Calculated properties

We ran DFT (r2SCAN) on rhombohedral Hf2Mo3Cr (R-3m) and found that its ωp is 3.96 eV, its rms band velocity at the Fermi level is 4.21 ×10⁵ m/s, its ρ0λ product is 14.4 ×10⁻¹⁶ Ω m², its ħω_p,min is 2.30 eV, its maximum plasma frequency is 4.57 eV and its product of resistivity and electron mean free path along the most favourable axis is 11.1 ×10⁻¹⁶ Ω m².
We ran DFT (r2SCAN) on Sr3Pt4Ga7 (C2/m) and found that its interband imaginary permittivity ε″ at 0.5 eV is 103, its interband imaginary permittivity ε″ at 0.75 eV is 65, its interband imaginary permittivity ε″ at 1 eV is 48, its interband imaginary permittivity ε″ at 1.25 eV is 35, its interband imaginary permittivity ε″ at 1.5 eV is 28 and its interband imaginary permittivity ε″ at 2 eV is 18.